Task: estimate the DFT (r2SCAN) result for monoclinic cesium calcium cadmium selenide Cs2CaCd2Se4 [No. 12] (biaxial ε∥ = -3%, (010) plane) (remark: without LO-TO splitting).
Answer: highest zone-center phonon 215 cm-1

Task: estimate the PET-OMat-S (machine-learned potential) result for L10 NiPt (remark: without LO-TO splitting).
Answer: highest zone-center phonon 236 cm-1

Task: estimate the PET-OMat-S (machine-learned potential) result for monoclinic Cu2GeS3 [No. 9] (biaxially strained by +1.5% in the (001) plane, cell otherwise fixed) (remark: without LO-TO splitting).
Answer: highest zone-center phonon 356 cm-1

Task: estimate the DFT (r2SCAN) result for monoclinic ordered Mg0.25Cd0.5Hg0.25S [No. 6] (uniaxial strain ε = -2.4% along [001]) (remark: without LO-TO splitting).
Answer: highest zone-center phonon 344 cm-1

Q: What does DFT (r2SCAN) give for orthorhombic Nb8Tl intermetallic [No. 69] (constrained to the Nb8Al lattice) (remark: without LO-TO splitting)?
A: The highest zone-center phonon is 242 cm-1.

Q: What does r²SCAN+D3(BJ) give for monoclinic CaCl2N2 [No. 12] (biaxial ε∥ = +2.4%, (001) plane) (remark: without LO-TO splitting)?
A: The highest zone-center phonon is 2412 cm-1.

Q: What does hybrid DFT (HSE06) give for white tin (Sn) (uniaxial strain ε = -0.5% along [001]) (remark: without LO-TO splitting)?
A: The highest zone-center phonon is 127 cm-1.
In the lab, unstrained Sn (β-Sn, I41/amd) shows a highest zone-centre phonon of 132.5 cm⁻¹ (Γ5 mode, neutron scattering).

Task: estimate the rVV10 result for trigonal S2Se4Zr3 [No. 164] (remark: without LO-TO splitting).
Answer: highest zone-center phonon 307 cm-1

Task: estimate the DFT (PBEsol) result for cubic mercury beryllium selenide HgBe3Se4 [No. 215] (remark: without LO-TO splitting).
Answer: highest zone-center phonon 516 cm-1

Task: estimate the DFT (r2SCAN) result for rhombohedral CuSSbSi [No. 160] (remark: without LO-TO splitting).
Answer: highest zone-center phonon 541 cm-1

Task: estimate the PET-MAD-S 1.6 (machine-learned potential) result for La2Cu4Zn2GaSn [C222] (remark: without LO-TO splitting).
Answer: highest zone-center phonon 216 cm-1

Task: estimate the DFT (r2SCAN) result for tetragonal MnCuZn6 intermetallic [No. 123] (biaxial ε∥ = +2%, (001) plane) (remark: without LO-TO splitting).
Answer: highest zone-center phonon 219 cm-1